We ran PET-MAD (a learned potential) on Rn hopping along O-Si⁴⁺-O in large amorphous SiO2, model A (around 60: Si-O-Si 125° and 125°) and found that its formation energy relative to the atom in crystalline Si is -7.05 eV and its energy change in the hop is 0.136 eV. We ran PET-MAD (a learned potential) on oxygen adsorbed on a single atomic layer of vanadium over zinc on copper (111) subjected to -2% strain and found that its O adsorption energy at 1/4 ML is -5.83 eV, its O adsorption energy from 1/4 to 1/2 ML is -5.47 eV, its O adsorption energy from 1/2 to 1 ML is -3.42 eV and its upright O vibration at 1/4 ML is 592 cm⁻¹. When Si-site B at the junction of amorphous Ti0.50(Si,Ge)0.50 with Si0.5Ge0.5 (sample no. 13, layer 1, site no. 1, local environment: 2 Ge, 2 Si) is calculated with DFT (r2SCAN), the volume added by the dopant is -11.2 Å³, the energy left once the dopant is taken out is 0.00011 eV and the volume change left once the dopant is taken out, in size is 0.26 Å³. When S hopping along Si³⁺-Se(for O)-Si⁴⁺ at a Si(111)/SiO2 interface, model A (across 20: Si-O-Si 140°) is calculated with PET-MAD (a learned potential), the energy change in the hop is -0.0336 eV and the migration barrier is 1.47 eV. We ran a tunnelling model on r2SCAN (VASP, relaxed) on boron replacing silicon at site 1 (surrounded by 1 Ti and 4 Si) in atomic plane 2 of sample 11 of an amorphous Ti0.50Si0.50 contact on silicon and found that its log10 of the contact resistivity in Ω cm² is -8.90. When a Σ3(112) grain boundary in Rh is calculated with LDA (SIESTA, unrelaxed, basis: double-ζ polarised), the specific resistance is 0.3577 fΩ m². We ran PET-MAD (a learned potential) on tellurium migrating along Si⁰-Si¹⁺-PH, where PH takes the place of the oxygen atom, at the interface between (111)-oriented silicon and SiO2 (structure E, entry no. 21, 2.38 Å Si-Si bond, 127° Si-O-Si angle) and found that its energy change in the hop is 0.123 eV and its migration barrier is 1.07 eV. We ran PET-MAD (a learned potential) on one gallium atom moving along the Si⁰–Si⁺¹–O pathway at the model A interface between (111) silicon and SiO2 (entry 40, with a 2.33 Å Si–Si bond and a 140° Si–O–Si angle) and found that its energy change in the hop is -0.519 eV and its migration barrier is 0.434 eV. We ran r2SCAN (VASP, relaxed) on carbon replacing silicon at site 3 (surrounded by 1 Ti and 4 Si) in atomic plane 1 of sample 3 of an amorphous Ti0.33Si0.67 contact on silicon and found that its segregation energy from the bulk is 0.215 eV, its shift of the electron barrier is 0.0153 eV and its volume added by the dopant is -13.1 Å³. We ran PET-MAD (a learned potential) on C hopping along Si¹⁺-O-Si³⁺ at a Si(110)/SiO2 interface, model A (across 26: Si-O-Si 148°) at -0.1% strain and found that its formation energy relative to the atom in crystalline Si is 3.50 eV and its migration barrier is 0.712 eV. When the As jump along the O-Si⁴⁺-O unit around site 27 (Si-O-Si bond angles of 148° and 131°) in model D of the Si(111)-SiO2 interface is calculated with PET-MAD (a learned potential), the formation energy relative to the atom in crystalline Si is 5.28 eV and the energy change in the hop is 0.0333 eV. We ran HSE06 with spin–orbit coupling on Si-site Ga at the junction of amorphous Ti0.62(Si,Ge)0.38 with Si0.5Ge0.5 (sample no. 1, layer 4, site no. 1, local environment: 2 Ge, 2 Si) and found that its segregation energy from the bulk is -0.257 eV and its shift of the electron barrier is 0.706 eV. We ran PET-MAD (a learned potential, unrelaxed) on Se for Ge in the film (site 1, with 2 Ti, 1 Ge and 2 Si as neighbours) at a contact of amorphous Ti0.50(Si,Ge)0.50 on Si0.5Ge0.5, sample 3 and found that its segregation energy from the bulk is -2.15 eV. We ran r2SCAN (VASP, relaxed) on sample 4 of the contact of amorphous Ti0.50(Si,Ge)0.50 on Si0.5Ge0.5 with Ge replaced by P at plane 3, site 4 (3 Ge and 1 Si neighbours) and found that its segregation energy from the bulk is -0.322 eV, its shift of the electron barrier is -0.392 eV and its volume added by the dopant is -0.877 Å³. When a Σ13(510) grain boundary in Mo with B at interstitial sites 1 and 2 is calculated with PET-MAD (a learned potential), the segregation energy per defect is -2.71 eV, the boundary energy is -1.74 J/m² and the excess volume is 0.567 Å. We ran r2SCAN (VASP, relaxed) on the P-doped a-Ti0.33Si0.67/Si contact (sample 1, dopant on Si site 1 in plane 5, with 4 Si neighbors) and found that its segregation energy from the bulk is -0.35 eV, its shift of the electron barrier is -0.998 eV and its volume added by the dopant is -0.693 Å³.